compound	symmetry	system	theory	height above the unrelaxed step edge [Å]	offset from the unrelaxed step edge towards the lower terrace [Å]	shortest Zn-Mo distance [Å]
Mo	Im-3m, #229	solute element Zn at the (110)-oriented free surface, unreconstructed, with the step along [1-11], on the vicinal (5 4 -1) surface with terraces 11.5 Å wide, one Zn per 8.1 Å of step, with Zn in place of a step-edge Mo atom	PBEsol	-0.07	-0.07	2.66